Simulation summary

Calculations on Au3Cu (I4/mmm) (+2.4% isotropic strain within the (100) plane) with DFT-PBEsol yield a calculated bandgap of 0.00 eV. Experiment gives unstrained Au3Cu (ordered L1_2, Pm-3m) a band gap of 0 eV (metallic, no gap). With DFT-HSE06, we obtain for Mg3Al3Sb3SO2 (Cm) (on the lattice of Cd3Al3Sb3SO2) a calculated bandgap of 0.48 eV. Calculations on MgZr2Rh3 (P4/mmm) (on the lattice of MgTi2Rh3) with optB88-vdW yield a calculated bandgap of 0.00 eV. With PBEsol+D3(BJ)+SOC, we obtain for ordered MgSe0.5Te0.5 (R-3m) (-2.4% (0001) biaxial strain, out-of-plane dimension fixed) (remark: doubtful: the gap is so narrow that the bands may be crossed or inverted) a calculated bandgap of 0.05 eV.